Computed values

Formula  Space group  System  Method  Theoretical minimum direct band gap [eV]
C7H5NO5  No. 2  under biaxial strain of +0.75% in the (001) plane  r²SCANh  3.506